Task: estimate the PBEsol result for Ni$_4$Co$_3$Pt in P4/mmm.
Answer: unit-cell parameter a 2.523 Å and lattice constant c 13.97 Å

Task: estimate the PBEsol result for a neutral Nb vacancy in TaNbCo4 in F-43m (24-atom cell, from the pure elements).
Answer: energy of formation 2.75 eV